Computed values

Formula	System	Theory	Remark	Atomic s spin population ρs in the PAW sphere [electrons]	p component of the local spin magnetization in the PAW sphere [electrons]
InGaZnO₄ quenched into the amorphous state at 270 K ps⁻¹	O atom (neighbours Ga at 1.86 Å (which has 4 O), In at 2.13 Å (4 O), In at 2.14 Å (5 O); 2.62 Å from the defect) at an O vacancy (charge +1; the missing O was bonded to 2 In, 1 Ga and 1 Zn; nearest metals Ga at 1.9 Å, Zn at 2.0 Å, In at 2.2 Å, In at 2.3 Å and In at 3.7 Å)	LAK on r2SCAN geometries	a learned potential made the glass; it may ionize in a larger cell; this form is never the stable one in HSE06	0.013	0.028